compound & space group & system & functional & remark & result \\
\hline
clean Ir(111) & - & band of the rock of CH2 bonded to C and Ir (mixed with the rock of CH3 bonded to C; one mode per cell) at the reacting site before the step ZnEt* → Zn* + Et* (earlier: ZnEt2 dissociates at its bond to Et), 1.0 nm² cell & DFT-PBEsol & such values missed their lab check in r2SCAN+rVV10 & band position (harmonic approximation) 631 1/cm \\
Si$_{0.5}$Ge$_{0.5}$(100), dimers OH-terminated on Si and H-terminated on Ge, alternating sides along the row & - & gain peak (mostly the antisymmetric Si-O stretch of O bonded to two Si) in the infrared difference spectrum (after less before, reacting groups only, field normal to the surface, 20 cm-1 line width) of the step O-H* + SiMe3(NMe2) → O-SiMe3* + HNMe2, 1.2 nm² cell & r²SCAN+rVV10 & one random arrangement of the alloy; the product may have lower forms & band position (harmonic approximation) 1050 1/cm \\
α-cristobalite SiO$_{2}$(101) surface with 4.9 single silanol groups per nm² & - & band of the rock of CH3 bonded to Al (the higher in wavenumber of 2 such; 3 modes per cell) at the reacting site after the step O-SiMe3* + [AlMe2(OiPr)]2 → O-Al2Me3(OiPr)2* + SiMe4 (earlier: SiMe3(NMe2) binds at O-H and loses NMe2 as HNMe2), 1.6 nm² cell & DFT-PBEsol & such values missed their lab check in r2SCAN+rVV10; the product may have lower forms; less sure, as it couples to atoms that were held & harmonic vibrational frequency (intensity-weighted average) 714 1/cm \\
bixbyite indium oxide & Ia-3, cubic & Al-W pair ($\mathrm{Al_{In}}$–$\mathrm{W_{In}}$), charge +3, C1 symmetry, local vibrational mode: the only one found about its light atoms, mainly a stretch of O-Al & RPBE at r²SCAN's lattice & its lab check passed, but had no case like this & harmonic wavenumber ν̃ 664 1/cm \\